According to SevenNet-0 (machine-learned potential), the (001) face of rutile HfO₂ (4.8 Å film) has a surface energy per unit area of 2.20 J/m^2. At the CHGNet 0.3.0 (machine-learned potential) level, the (010) face of Zr₂CoP [P2₁/m] (7.3 Å film) shows a surface energy per unit area of 1.25 J/m^2. Measurements on SiO2 (amorphous) find a mean surface energy of 0.27 J/m² (surface enthalpy). At the MACE-MPA-0 (machine-learned potential) level, the (110) face of orthorhombic tridymite (SiO₂) [C222₁] (4.4 Å film) shows a surface energy per unit area of 0.57 J/m^2. At the SevenNet-l3i5 (machine-learned potential) level, the (100) face of TiPtSi₂ [Pmn2₁] (5.3 Å film) shows a surface energy per unit area of 1.53 J/m^2. At the MACE-MPA-0 (machine-learned potential) level, the (001) face of CrB-type ZrSi (17.0 Å film) shows a surface energy per unit area of 1.89 J/m^2. When ZrC (Fm-3m) is measured, the mean surface energy is 0.9 J/m². At the SevenNet-0 (machine-learned potential) level, the (001) face of rock-salt ZrC [Fm-3m] (7.0 Å film) shows a surface energy per unit area of 1.76 J/m^2. At the PET-OMAD-S (machine-learned potential) level, the (010) face of Al₅PAs₃Sb [Cm] (8.1 Å film) shows a surface energy per unit area of 0.75 J/m^2. At the DFT (PBE) level, the (11-20) face of trigonal LiNbO₃ (5.1 Å film) (remark: doubtful: it includes the strain energy of another functional's geometry) shows a surface energy per unit area of 0.86 J/m^2. At the WC level, the (11-20) face of Ti₂CN [R-3m] (4.5 Å film) (remark: doubtful: it includes the strain energy of another functional's geometry) shows a surface energy per unit area of 3.72 J/m^2. According to DFT (PBE), the (100) face of Rb₂SnO₂ [P2₁2₁2₁] (8.8 Å film) has a surface energy per unit area of 0.20 J/m^2. At the DFT (PBEsol) level, the (11-20) face of TiNbC₂ [R-3m] (6.2 Å film) shows a surface energy per unit area of 3.73 J/m^2. Measurements on Tl (phase not stated) find a mean surface energy of 0.56 J/m² (553 K). At the DFT (PBE) level, the (11-20) surface of Tl [P63/mmc] (6.9 Å film) (remark: doubtful: it includes the strain energy of another functional's geometry) shows a surface energy per unit area of 0.31 J/m^2. At the PET-MAD-S 1.6 (machine-learned potential) level, the (10-10) face of B₆N₃As₂P [P31m] (4.5 Å film) shows a surface energy per unit area of -0.17 J/m^2. According to DFT (PBEsol), the (111) face of L12 Ag₃Au [Pm-3m] (7.0 Å film) has a surface energy per unit area of 1.03 J/m^2. According to DFT (PBEsol), the (010) surface of IrWO5 [Amm2] (5.9 Å film) has a surface energy per unit area of 0.97 J/m^2. At the DFT (PBEsol) level, the (100) face of CoNiGeSi [P2₁] (4.6 Å film) (remark: doubtful: it includes the strain energy of another functional's geometry) shows a surface energy per unit area of 1.40 J/m^2. According to DFT (PBEsol), the (11-20) face of In₃Ga₂P₂As₃ [R3m] (8.2 Å film) has a surface energy per unit area of 0.57 J/m^2. At the BLYP level, the (11-20) face of AlB2-type ScB₂ [P6/mmm] (10.9 Å film) (remark: doubtful: it includes the strain energy of another functional's geometry) shows a surface energy per unit area of 2.58 J/m^2. According to DFT (PBEsol), the (100) face of SrNi₂Ge₂ [I4/mmm] (4.2 Å film) (remark: doubtful: it includes the strain energy of another functional's geometry) has a surface energy per unit area of 1.12 J/m^2. According to SevenNet-l3i5 (machine-learned potential), the (010) face of Fe₃CoPdNi [Amm2] (5.5 Å film) has a surface energy per unit area of 2.48 J/m^2. According to r2SCAN+rVV10, the (100) face of CoNi₂Si₆ [Immm] (7.6 Å film) has a surface energy per unit area of 1.80 J/m^2. According to DFT (PBE), the (110) face of TiCu [P4/mmm] (7.4 Å film) (remark: doubtful: it includes the strain energy of another functional's geometry) has a surface energy per unit area of 1.62 J/m^2. At the AM05 level, the (0001) face of Mg₃Au [P6₃/mmc] (8.5 Å film) (remark: doubtful: it includes the strain energy of another functional's geometry) shows a surface energy per unit area of 0.90 J/m^2. At the r2SCAN+rVV10 level, the (111) face of antifluorite Mg₂Sn [Fm-3m] (3.9 Å film) (remark: doubtful: it includes the strain energy of another functional's geometry) shows a surface energy per unit area of 0.64 J/m^2.